Co2AlSi2 in P-3m1, (0001) surface, 18.5 Å film by r²SCAN -> work function 5.05 eV